First-principles data

HSE gives Mg4Ni2PdCu in No. 12 (remark: doubtful: it includes the strain energy of another functional's geometry) a ΔH_mix relative to Mg4Pd3Cu (R-3m) and Mg4Ni3Cu (R-3m) of 8.430 meV atom⁻¹.